Calculated properties

ScAlTa2O8 (Imm2)
functional: HSE12
calculated band gap: 4.89 eV

BeHgMnTe3 (Imm2, no. 44)
functional: MACE-MPA-0 (machine-learned potential)
remark: not the ground state; without LO-TO splitting
top optical phonon: 444 cm-1

ZnAt2 (P-3m1, no. 164)
functional: r2SCAN+D3(BJ)
energy of formation: -0.63 eV/atom

NaLi2Sb (Fm-3m, no. 225)
functional: vdW-DF-cx
volume: 20.2 Å³/atom

RuRh2Al3 (P4/mmm, no. 123)
functional: AM05
density of states within about 0.2 eV of the Fermi level: 0.271 states/eV per atom

BeZn5SSe5 (Pm, no. 6), at 0.5 GPa
functional: DFT-PBEsol
remark: without LO-TO splitting
top optical phonon: 484 cm-1

TaNb4 (I4/mmm)
functional: DFT-PBEsol
phonon-limited resistivity at 300 K: 18.6 μΩ cm

CrP2 (P63/mmc)
functional: optB88-vdW+U
bulk modulus: 131 GPa

MgTiNiCu (F-43m, no. 216)
functional: DFT-PBEsol
remark: without LO-TO splitting
top optical phonon: 321 cm-1

YScCTe (P-3m1)
functional: DFT-PBEsol
phonon-limited resistivity at 300 K: 56.0 μΩ cm

CuAu2AsS4 (I-42m, no. 121), in the CuAu2AsSe4 lattice
functional: rVV10
density of states within about 0.2 eV of the Fermi level: 0.429 states/eV per atom

CsVOBrCl3 (P1, no. 1)
functional: DFT-r2SCAN
calculated smallest direct gap: 1.169 eV

Be2Zn3S4Se (I-4m2, no. 119)
functional: DFT-PBEsol
elastic Debye temperature: 416.7 K

Cs2KZrOF5 (I4mm, no. 107)
functional: DFT-r2SCAN
volume: 20.1 Å³/atom

KBrF2 (C2/m, no. 12)
functional: DFT (LDA)
volume: 21.9 Å³/atom

PrNiSi (P4/nmm)
functional: EV93
density of states within about 0.2 eV of the Fermi level: 2.461 states/eV per atom
spin polarisation near the Fermi level: 76.46 %
largest spin moment on one atom: 2.010 μB

L12 Pd3Sn, +3% (110) biaxial strain
functional: DFT-PBEsol
remark: without LO-TO splitting
top optical phonon: 208 cm-1

RuPSe (P2_1/c, no. 14), at 3 GPa
functional: DFT-HSE06
calculated band gap: 0.96 eV

PtPdTl (C2/m)
functional: DFT-r2SCAN
density of states within about 0.2 eV of the Fermi level: 0.309 states/eV per atom

Cd2ZnS2Se (Imm2, no. 44)
functional: DFT-r2SCAN
lattice constant a: 4.095 Å
lattice constant b: 12.23 Å
lattice constant c: 5.841 Å
density: 4.917 g/cm³
mean distance to the nearest neighbour: 2.425 Å

Co3GeAl2 (P4/mmm, no. 123)
functional: PBEsol+DMFT
largest lasting moment of a d shell in the paramagnet: 0.296 μB
largest instantaneous moment of a d shell: 1.346 μB
mass enhancement of the quasiparticles: 1.549

TeSe3O (P1, no. 1)
functional: DFT-r2SCAN
remark: without LO-TO splitting
top optical phonon: 686 cm-1

In2Ga5AlAs8 (P3m1)
functional: HISS+SOC
calculated smallest direct gap: 0.893 eV

Li2ReCl6 (R-3, no. 148)
functional: DFT-PBEsol
largest spin moment on one atom: 2.319 μB